Simulation summary

## Ga7Ni3 in #229, Pt_Ni center, 1 in every 12 substituted
LDA results
density of states within about 0.4 eV of the Fermi level: 0.262 states/eV per atom

## Bi2In2Cu in #15, neutral In_Bi center, 30-atom host supercell
HSE results
density of states within about 0.4 eV of the Fermi level: 0.358 states/eV per atom

## Sr2GeAsSb in P-1, Ga substituting for Ge, 1 in 6
HSE results
density of states within about 0.4 eV of the Fermi level: 0.140 states/eV per atom

## Zn4NbTi in #216
LDA results
density of states within about 0.4 eV of the Fermi level: 0.987 states/eV per atom

## Ni3IrGe2 in #26, Al_Ge center (next to 4 Ir and 5 Ni), 1 in every 8 substituted
GGA-PBEsol results
density of states within about 0.4 eV of the Fermi level: 0.490 states/eV per atom

## AuNi4Y2As3 in #115, neutral V_Y center, 30-atom host supercell
r2SCAN+rVV10 results
density of states within about 0.4 eV of the Fermi level: 0.592 states/eV per atom

## Al2RhRu2Ta in #99
LDA results
density of states within about 0.4 eV of the Fermi level: 0.588 states/eV per atom

## IrTi2 in #139, neutral Ir_Ti center, 27-atom host supercell
r²SCAN results
density of states within about 0.4 eV of the Fermi level: 0.556 states/eV per atom

## B2 AlRh
r²SCAN results
density of states within about 0.4 eV of the Fermi level: 0.296 states/eV per atom
shear modulus (Hill average): 113.9 GPa
Young's modulus (Hill average): 290.8 GPa
elastic constant C11: 355.3 GPa
elastic constant C12: 146.7 GPa
elastic constant C44: 120.9 GPa

## ZrTiN in Pmmn, Hf substituting for Zr, 25% Hf
v2-sregTM results
density of states within about 0.4 eV of the Fermi level: 0.681 states/eV per atom

## Pt6Mg2B in #123
r2SCAN+SOC results
density of states within about 0.4 eV of the Fermi level: 0.501 states/eV per atom

## AuCuIn4 in P4/mmm
optB88-vdW results
density of states within about 0.4 eV of the Fermi level: 0.354 states/eV per atom

## InNi3 in #221, Au_Ni center, 1 in every 24 substituted
HSE results
remark: doubtful: the cells may be in different spin or electronic states, so their differences needn't come from the stated change
density of states within about 0.4 eV of the Fermi level: 0.297 states/eV per atom
spin polarisation near the Fermi level: -15.30 %
net spin moment of the cell: 11.96 μB
largest spin moment on one atom: 0.809 μB

## Ba6O5F in #12
GGA-PBEsol results
density of states within about 0.4 eV of the Fermi level: 0.178 states/eV per atom

## HfPdSb in Pnma, Bi substituting for Sb, 1 in 8
r2SCAN+SOC results
density of states within about 0.4 eV of the Fermi level: 0.378 states/eV per atom

## La2Rh4InSn3 in P-4m2, neutral In-on-Sn antisite (5-fold site), 30-atom cell
SG4 results
density of states within about 0.4 eV of the Fermi level: 0.710 states/eV per atom